With optB86b-vdW on r²SCAN geometries, we obtain for the W(Ta) defect in tantalum disilicide (TaSi2) (P6222) (rich limits set by the pure elements or spontaneous vacancies, ignoring other compounds) (remark: not checked against measurements) a dissolution energy of W from bulk W (Ta-rich) of 0.68 eV and a dissolution energy of W from bulk W (Si-rich) of -0.68 eV.
Calculations on one Ne atom in amorphous-phase HfSiO4 (at one cell's bottleneck, in a ring of 3 Hf, 2 Si and 5 O atoms, centred 2.01 Å from the nearest atom of the undisturbed glass, closest contact Ne to O 2.39 Å) with transition-state theory on r²SCAN+rVV10 (remark: not checked against measurements; a learned potential made the glass; uncertain by an order of magnitude or more; a real film may be far more permeable) yield a log10 of that cell's dilute-gas permeability in mol/(m s Pa) at 25 °C of -27.0, a log10 of that cell's dilute-gas permeability in mol/(m s Pa) at 200 °C of -22.2, a log10 of that cell's dilute-gas permeability in mol/(m s Pa) at 400 °C of -19.7 and a log10 of that cell's dilute-gas permeability in mol/(m s Pa) at 900 °C of -17.2.
With HSE06 ΔSCF on r²SCAN geometries, we obtain for an O atom (neighbours Zn at 1.93 Å (which has 4 O), Zn at 1.94 Å (4 O), Zn at 1.96 Å (4 O), In at 2.09 Å (5 O); 2.98 Å from the defect) at an O vacancy (charge +2; the missing O was bonded to 2 In and 2 Zn; nearest metals Zn at 2.2 Å, Zn at 2.7 Å, In at 2.9 Å, Ga at 3.1 Å and Ga at 3.1 Å) in a-InGaZnO (In:Ga:Zn = 3:1:1) (remark: not checked against measurements; a learned potential made the glass; without the cell's charged background, about 0.2 eV higher per unit of positive charge) an O 1s core-level binding energy shift relative to the O average in the defect-free film of 0.39 eV.
With r²SCAN on r²SCAN+rVV10 geometries, we obtain for an N atom (in C6H18HfN3OZn; bonded to 2 C, Zn and Hf) of the adsorbed product of the step Zn-O-H* + Hf(NMe2)4 → Zn-O-Hf(NMe2)3* + HNMe2 (earlier: ZnMe2 binds at O-H and loses Me as CH4, then H2O replaces the grafted group's Me with OH, releasing CH4) on α-cristobalite SiO2(101) with 4.9 single silanols per nm² (coverage 0.61 per nm²) (remark: the product may have lower forms) a ground-state q_Bader(N) of -1.30 e, a Bader charge of N with the core hole (hole charge included) of -1.21 e and a screening electrons gained by the adsorbate with the core hole (Bader count, which overstates charge transfer) of 0.10.
With r²SCAN ΔSCF on r²SCAN+rVV10 geometries, we obtain for a Si atom (in SiH; bonded to H, and to 4 Mo of the surface) of reacted SiHCl3 (split into SiH (on Mo) and 3 × Cl (on Mo)) on Mo(110) (clean surface) (coverage 0.89 per nm²) (remark: its lab check passed, but had no case like this; other products may be lower) a Si 2p3/2 BE (vs. E_F, one-point calibration to experiment) of 98.67 eV.
With rev-vdW-DF2, we obtain for SH substituting for Te in freestanding monolayer 2H-MoTe2 (remark: such values missed their lab check) a (1−/2−) CTL above the VBM of 1.83 eV, a (1−/2−) CTL below the CBM of -0.72 eV and a defect level ε(-1/-2) with respect to the vacuum level of -3.25 eV.
Calculations on O on N's site next to P on Si's site in β-Si3N4 (P63/m) (charge +1, spin 1/2, on the N site with 3 Si at a mean 1.73 Å, about Cs symmetry, nucleus: P with 3 N at 1.65 to 1.66 Å, part of the defect and with the most spin) with r²SCAN on HSE06 geometries (remark: this charge is never the stable one) yield a Voronoi spin population of the atom of 0.526 electrons.
Calculations on the aqueous cleavage of the Si-N bond of Si(NH2)F2-NH2 (a cluster model of silicon nitride) by F⁻ (3 further explicit waters, etchant at 1 mol/L, associative path) with r²SCAN-D4/SMD//B3LYP-D4 (remark: this method missed its lab check) yield a ΔG_RC relative to isolated reactants (T = 25 °C) of 36.1 kJ mol⁻¹, a free energy of the Si–O bond-forming transition state TS1 relative to the isolated reactants at 25 °C of 40.2 kJ mol⁻¹, a Gibbs free energy at 25 °C of adduct intermediate Int1 referenced to the infinitely separated reactants of 30.0 kJ mol⁻¹, a Gibbs energy ΔG at 25 °C of transition state 2 (2 hydrogen transfers) referenced to infinitely separated reactants of 38.0 kJ mol⁻¹, a second-intermediate free energy referenced to the free reactants (adduct, 25 °C) of 18.8 kJ mol⁻¹ and a ΔG(INT3, adduct) vs. separated reactants at 25 °C of -19.8 kJ mol⁻¹.